According to PBE0-D3(BJ)//ωB97X-D3(BJ), gaseous Fe(C2Me2)(CO)3 (name: (2-butyne)tricarbonyliron) (remark: not checked against measurements; the double hybrid and the other functionals disagree) has a vertical ionization potential of 8.05 eV, an EA_v of 1.23 eV, an adiabatic electron affinity EA_ad of 1.57 eV and an anion VDE of 1.89 eV.
According to PBE0-D3(BJ)//ωB97X-D3(BJ), gaseous Co(CO)(NO)(NCMe) (name: (acetonitrile)(carbonyl)(nitrosyl)cobalt) (remark: not checked against measurements) has a vertical ionization potential of 6.59 eV and an adiabatic ionisation energy of 6.38 eV.
According to CCSD(T)//ωB97X-D3(BJ), gaseous PdOBr (name: bromooxopalladium) (remark: not checked against measurements) has a vertical ionization potential of 10.11 eV, an EA_v of 3.39 eV, an adiabatic electron affinity EA_ad of 3.46 eV and an anion VDE of 3.53 eV.
According to r2SCAN-D4//ωB97X-D3(BJ), gaseous Ti(NMe2)2(OH) (name: bis(dimethylamido)(hydroxo)titanium) (remark: not checked against measurements) has a vertical ionization potential of 5.95 eV and an adiabatic ionisation energy of 5.82 eV.
According to CCSD(T)//ωB97X-D3(BJ), gaseous BF3 (name: boron trifluoride) has a vertical ionization potential of 16.08 eV and an adiabatic ionisation energy of 15.62 eV.
According to r2SCAN-D4//ωB97X-D3(BJ), gaseous MoO2Cl2(NMe3) (name: dichlorodioxo(trimethylamine)molybdenum) (remark: not checked against measurements) has a vertical ionization potential of 9.97 eV, an adiabatic IP (cation fragments into a weakly bound complex) of 7.91 eV, an EA_v of 1.45 eV, an adiabatic electron affinity EA_ad of 2.06 eV and an anion VDE of 2.29 eV.
According to r2SCAN-D4//ωB97X-D3(BJ), gaseous C2Cl4 (name: tetrachloroethylene) (remark: this method's mean absolute error is over its lab check's limit) has a vertical ionization potential of 9.06 eV and an adiabatic electron affinity EA_ad of 0.84 eV.
At the PBE0-D3(BJ)//ωB97X-D3(BJ) level, gaseous MoFCl4 (name: tetrachlorofluoromolybdenum) (remark: not checked against measurements) shows a vertical ionization potential of 9.51 eV, an adiabatic ionisation energy of 9.30 eV, an EA_v of 3.61 eV, an adiabatic electron affinity EA_ad of 3.95 eV and an anion VDE of 4.19 eV.
At the CCSD(T)//ωB97X-D3(BJ) level, gaseous FCN (name: cyanogen fluoride) shows a vertical ionization potential of 13.68 eV, an adiabatic ionisation energy of 13.27 eV and an adiabatic electron affinity EA_ad of 0.30 eV.
At the r2SCAN-D4//ωB97X-D3(BJ) level, gaseous ZnMe(O2CH) (name: (formato)(methyl)zinc) (remark: not checked against measurements) shows a vertical ionization potential of 10.09 eV, an adiabatic ionisation energy of 9.63 eV, an adiabatic electron affinity EA_ad of 0.21 eV and an anion VDE of 1.29 eV.
At the r2SCAN-D4//ωB97X-D3(BJ) level, gaseous ZrCl4 (name: zirconium tetrachloride) shows a vertical ionization potential of 11.17 eV.
According to CCSD(T)//ωB97X-D3(BJ), gaseous ZnEt(NMe2) (name: (dimethylamido)(ethyl)zinc) (remark: not checked against measurements) has a vertical ionization potential of 7.57 eV.
According to r2SCAN-D4//ωB97X-D3(BJ), gaseous disilazane (remark: this method's mean absolute error is over its lab check's limit) has a vertical ionization potential of 9.36 eV.
According to PBE0-D3(BJ)//ωB97X-D3(BJ), gaseous OsF2 (name: osmium difluoride) (remark: not checked against measurements) has a vertical ionization potential of 10.00 eV, an adiabatic ionisation energy of 9.84 eV, an EA_v of 2.25 eV, an adiabatic electron affinity EA_ad of 2.26 eV and an anion VDE of 2.36 eV.
At the ωB97M-V//ωB97X-D3(BJ) level, gaseous GeH2Me (name: dihydrido(methyl)germanium) (remark: not checked against measurements) shows a vertical ionization potential of 8.09 eV, an adiabatic ionisation energy of 7.24 eV, an EA_v of 0.75 eV, an adiabatic electron affinity EA_ad of 1.41 eV and an anion VDE of 1.91 eV.
According to r2SCAN-D4//ωB97X-D3(BJ), gaseous NbFCl2 (name: dichlorofluoroniobium) (remark: not checked against measurements) has a vertical ionization potential of 8.23 eV, an adiabatic ionisation energy of 8.04 eV, an EA_v of 1.27 eV, an adiabatic electron affinity EA_ad of 1.65 eV and an anion VDE of 2.07 eV.
At the PBE0-D3(BJ)//ωB97X-D3(BJ) level, gaseous InH2(NH2) (name: amidodihydridoindium) (remark: not checked against measurements) shows a vertical ionization potential of 9.14 eV, an adiabatic ionisation energy of 8.47 eV, an adiabatic electron affinity EA_ad of 0.36 eV and an anion VDE of 1.04 eV.
At the ωB97M-V//ωB97X-D3(BJ) level, gaseous HfMeCl3 (name: trichloro(methyl)hafnium) (remark: not checked against measurements) shows a vertical ionization potential of 10.79 eV, an adiabatic ionisation energy of 9.82 eV, an EA_v of 0.20 eV, an adiabatic electron affinity EA_ad of 0.79 eV and an anion VDE of 1.89 eV.
According to PBE0-D3(BJ)//ωB97X-D3(BJ), gaseous MnCp(OH) (name: (cyclopentadienyl)(hydroxo)manganese) (remark: not checked against measurements) has a vertical ionization potential of 7.84 eV, an adiabatic ionisation energy of 7.63 eV, an EA_v of 0.07 eV, an adiabatic electron affinity EA_ad of 0.27 eV and an anion VDE of 0.53 eV.
According to r2SCAN-D4//ωB97X-D3(BJ), gaseous WHF5 (name: pentafluorohydridotungsten) (remark: not checked against measurements) has a vertical ionization potential of 12.42 eV, an AIE (cation rearranges) of 9.20 eV, an EA_v of 1.79 eV, an adiabatic electron affinity EA_ad of 2.68 eV and an anion VDE of 3.25 eV.
At the PBE0-D3(BJ)//ωB97X-D3(BJ) level, gaseous HfCp(NMe2)3 (name: (cyclopentadienyl)tris(dimethylamido)hafnium) (remark: not checked against measurements) shows a vertical ionization potential of 6.80 eV and an adiabatic ionisation energy of 6.56 eV.
According to r2SCAN-D4//ωB97X-D3(BJ), gaseous WFCl3 (name: trichlorofluorotungsten) (remark: not checked against measurements) has a vertical ionization potential of 8.28 eV, an adiabatic ionisation energy of 8.01 eV, an EA_v of 1.18 eV, an adiabatic electron affinity EA_ad of 2.09 eV and an anion VDE of 3.16 eV.
According to ωB97M-V//ωB97X-D3(BJ), gaseous WHCl5 (name: pentachlorohydridotungsten) (remark: not checked against measurements) has a vertical ionization potential of 10.65 eV, an AIE (cation rearranges) of 7.33 eV, an EA_v of 3.50 eV and an adiabatic electron affinity EA_ad of 3.98 eV.
According to B2GP-PLYP-D3(BJ)//ωB97X-D3(BJ), gaseous Zn(SH) (name: (sulfanyl)zinc) (remark: not checked against measurements) has a vertical ionization potential of 8.18 eV, an adiabatic ionisation energy of 8.13 eV, an EA_v of 1.51 eV, an adiabatic electron affinity EA_ad of 1.71 eV and an anion VDE of 1.94 eV.